Computed values

| Crystal | Symmetry | Method | Remark | Formation energy from the elements [eV atom⁻¹] | measured |
|---|---|---|---|---|---|
| tetragonal CsKHCl | P4mm, #99 | optB88-vdW | - | -1.13 | - |
| hexagonal CoP | P6₃/mmc, #194 | DFT (LDA) | - | -0.68 | CoP (Pnma): formation enthalpy -35 kcal/mol (298 K) |
| monoclinic BiSbSe₃ | Cm, #8 | PET-OMat-S+D3(BJ) (machine-learned potential) | - | -0.28 | - |
| trigonal ordered In₀.₇₅Ga₀.₂₅Se | P3m1, #156 | revPBE+D3(BJ) | doubtful: it includes the strain energy of another functional's geometry | -0.46 | - |
| Hf3SnO8 | P-4m2 | DFT (LDA) | - | -3.46 | - |
| GaScN2 | C2/m | DFT-PBE | - | -1.11 | - |
| hexagonal Ni₂AgIn | P6̄m2, #187 | DFT (r2SCAN) | doubtful: it includes the strain energy of another functional's geometry | 0.10 | - |
| PdPt3SiGe3 | Pm | DFT-PBE | - | -0.49 | - |
| monoclinic MnPO₃ | C2/m, #12 | rev-vdW-DF2 | - | -1.74 | - |
| cubic CaPbPt₆O₈ | Pm3̄, #200 | DFT-PBE | - | -0.77 | - |
| rhombohedral ordered Cs₀.₅Rb₀.₅Cl | R3̄m, #166 | RPBE | - | -1.96 | - |
| tetragonal Ni₆InAs | P4/mmm, #123 | DFT-PBEsol | - | -0.17 | - |
| orthorhombic TaTiN₂ | Imm2, #44 | DFT-PBE | - | -1.29 | - |
| rhombohedral SrAl₂TiO₆ | R32, #155 | DFT (r2SCAN) | - | -3.12 | - |
| trigonal Mg₆SeTe₅ | P3̄m1, #164 | DFT-PBE | - | -0.90 | - |
| hexagonal Au₂AgInSn | P6̄m2, #187 | DFT-PBEsol | - | -0.13 | - |
| NaAs | P4/mmm | DFT-PBEsol | - | -0.23 | NaAs (P212121): formation enthalpy -96.2 kJ/mol, or -0.499 eV/atom (single crystal, 298.15 K) |
| tetragonal Au₆InSn | P4/mmm, #123 | DFT-PBE | - | -0.07 | - |
| tetragonal EuVO₂S | P4/mmm, #123 | DFT-PBEsol | - | -2.23 | - |
| orthorhombic GaAlPSb | Pmm2, #25 | PET-OMat-S (machine-learned potential) | - | -0.27 | - |
| orthorhombic Pd₂LiAg₃H₄ | Amm2, #38 | DFT-PBEsol | - | -0.08 | - |
| trigonal MgAu₂SiO₄ | P3̄m1, #164 | DFT-PBE | - | -1.22 | - |
| trigonal Cr₃RuCN₃ | P3m1, #156 | PET-OMat-S (machine-learned potential) | - | -0.22 | - |
| W3TiS7Se | P3m1 | DFT (LDA) | doubtful: it includes the strain energy of another functional's geometry | -1.20 | - |